LAK on r2SCAN geometries run on amorphous InGaZnO4 of low density (4.75 g/cm³), O atom (bonded to 2 In and 1 Zn at 1.83 to 2.20 Å), defect-free, quenched sample 8 (remark: such values missed their lab check; a learned potential made the glass) finished: ¹⁷O QCC (C_Q) = 3.94 MHz